MACE-MPA-0 (machine-learned potential) run on BaLa2Co [P-3m1] (remark: without LO-TO splitting) finished: highest-frequency Γ mode without LO–TO splitting = 139 cm^-1
r2SCAN+SOC run on Ti-Mo-Ga compound Ti2MoGa2 [P4/mbm, No. 127] (remark: doubtful: it includes the strain energy of another functional's geometry) finished: heat of formation = -0.4 eV/atom
DFT (PBEsol) run on calcium platinum copper silicide (Ca2Pt4CuSi3) [P-4m2, No. 115], neutral copper-on-platinum antisite defect (Cu_Pt) (site 3 of 3), supercell of 30 atoms finished: density of states within about 0.4 eV of the Fermi energy = 0.496 states/eV per atom
r2SCAN meta-GGA run on rock salt plutonium antimonide, tungsten substituting for plutonium (W_Pu), x_W = 6.25% finished: density of states within about 0.4 eV of the Fermi energy = 1.259 states/eV per atom, spin polarization near the Fermi level = 94.64 %, total magnetization of the cell = 78.01 Bohr magnetons, largest local magnetic moment (spin contribution) = 5.078 Bohr magnetons
r2SCAN meta-GGA run on Hf-Pd-Ga compound HfPd3Ga2 [P-3m1, No. 164] finished: cell length a = 4.437 angstrom, unit cell dimension c = 11.06 angstrom
r2SCAN meta-GGA run on NiBi2F8, neutral F vacancy (next to 2 Ni) in a sheet, 33-atom cell finished: thickness excluding van der Waals radii = 3.075 angstrom, average outward breathing displacement of the defect's nearest neighbours = 0.054 angstrom, greatest distance moved by any host atom = 0.467 angstrom
HSE06 hybrid DFT run on sodium lanthanum chloride (Na3LaCl6) [R-3, No. 148], (11-20) surface plane, 10.5 Å slab finished: calculated band gap E_g = 5.7 eV
DFT (PBEsol) run on Sr-Au-Zn compound Sr2AuZn3 [Fmmm, No. 69] finished: density of states within about 0.4 eV of the Fermi energy = 0.609 states/eV per atom